hybrid DFT (HSE06) gives Li₆NBr₃ (P2₁/c) a computed least direct gap of 3.48 eV.